DFT results

[r²SCAN] double perovskite Ba₂CaTeO₆: formation energy = -2.63 eV/atom
[r²SCAN] ordered Hg₀.₅Zn₀.₅S (P-4m2): formation energy = -0.58 eV/atom